diantimony trisulfide (Sb2S3) in R-3m, (0001) face; r2SCAN+rVV10; specific surface energy: 0.15 J m⁻²
Nb3NiSi3 in C2/m, (113) surface, no spin; r²SCAN; specific surface energy: 1.98 J m⁻²
CaZnSeS in P3m1, (20-21) surface; r²SCAN (remark: may be polar); specific surface energy: 0.48 J m⁻²
BiCuTe2 in P3m1, (01-12) surface; r2SCAN+rVV10; specific surface energy: 0.39 J m⁻²
TaCo3 in R-3m, (0001) surface; r²SCAN; specific surface energy: 2.51 J m⁻²
6H-BaFeO3(10-11); r²SCAN; specific surface energy: 0.94 J m⁻²
A15 Nb3Al in Pm-3n, (210) surface; r²SCAN; specific surface energy: 2.17 J m⁻²
PrAuTe2(111) in Pbcm; r2SCAN+rVV10; specific surface energy: 0.65 J m⁻²
Sn4S5(301) in I4/m; r2SCAN+rVV10; specific surface energy: 0.29 J m⁻²
Tl4GeS4(22-1) in Cc; r2SCAN+rVV10; specific surface energy: 0.31 J m⁻²
CaRhAs2 in Cmcm, (111) surface; r2SCAN+rVV10; specific surface energy: 0.99 J m⁻²
Cu2SiSe2S(310) in Cmc2_1; r²SCAN; specific surface energy: 0.27 J m⁻²